DFT results

Formula, System, Theory, Remark, Result
NH2-functionalized α-cristobalite SiO2(101) (4.9 groups/nm²), "Hf atom (bonded to 4 Cl, and to N and O of the surface) of intact adsorbed HfCl4, adsorption density 0.61 nm⁻²", r2SCAN on r2SCAN+rVV10 geometries, "one of several forms of this termination; the surface is metastable, as it has a lower form", "Bader charge of Hf (ground state) 2.42 e; Bader charge of Hf (with the core hole, counting its charge) 2.42 e; adsorbate's gain of Bader electrons with the core hole (which overstates the charge transfer) 0.21"
fluorinated (-111) facet of m-HfO2 (θ_F = 18.3 nm⁻²), "surface Hf atom (bonded to 3 O and 4 F, and to N of the adsorbate; 2.0 Å below the adsorbate-free surface's top heavy atom) beside intact adsorbed HNMe2, adsorption density 0.76 nm⁻²", r2SCAN on r2SCAN+rVV10 geometries, "the surface is metastable, as it has a lower form; a bond of the surface opens", "Bader charge of Hf (ground state) 2.71 e; Bader charge of Hf (with the core hole, counting its charge) 2.85 e"